Simulation summary

LiAl(CO3)2 (space group #163)
functional: DFT (r2SCAN)
compression modulus: 85 GPa

RbCuF2 (space group #205), without spin polarization
functional: DFT (r2SCAN)
compression modulus: 16 GPa

La2Sc3Ta4N11 (space group #12), without spin polarization
functional: DFT-PBE
compression modulus: 213 GPa

MnHfF6 (space group #148)
functional: DFT (r2SCAN)
compression modulus: 9 GPa

Mo2Be3Si (space group P63/mmc)
functional: DFT (r2SCAN)
compression modulus: 220 GPa

V2SiB2 (space group #194)
functional: DFT (r2SCAN)
compression modulus: 205 GPa

orthorhombic LiMgN
functional: DFT-PBE
compression modulus: 95 GPa

Na2H(BH4) (space group #7)
functional: DFT (r2SCAN)
compression modulus: 14 GPa

KBaTa2O6 (space group #225)
functional: DFT (r2SCAN)
compression modulus: 203 GPa

MgAgGe (space group F-43m), no spin
functional: DFT-PBE
compression modulus: 60 GPa

LiUF6 (space group #148)
functional: r2SCAN+rVV10
compression modulus: 25 GPa

TaW2N2 (space group P63/mmc)
functional: DFT (r2SCAN)
compression modulus: 368 GPa